Cs2CuAuCl2Br4 (I4/mmm), ε_[100] = -3%, uniaxial
functional: HSE06
calculated band gap Eg: 1.23 eV

rubidium niobate (RbNbO3) (R3m), keeping the KNbO3 lattice
functional: PBEsol
calculated band gap Eg: 2.10 eV

thoreaulite (Ta2SnO6), under an applied pressure of 5 GPa
functional: HSE06
calculated band gap Eg: 2.99 eV

TaMoRuIr5 (Pmm2)
functional: HSEsol
calculated band gap Eg: 0.00 eV